ScEu2SbO6 [C2/m, monoclinic]; r2SCAN; average volume per atom 13.0 A^3/atom